Calculated properties

a-SiO₂ terminated by OH at an areal density of 4.1 nm⁻², band of the antisymmetric deformation of SiH3 bonded to O (2 modes per cell) at the reacting site after the step O-H* + SiH3(NiPr2) → O-SiH3* + HNiPr2, 1.5 nm² cell by DFT-PBEsol (remark: not checked against measurements; one small patch, and a learned potential made the glass; the product may have lower forms; rough, from few k-points) => infrared intensity (per cell, summed over both in-plane directions) 95 km/mol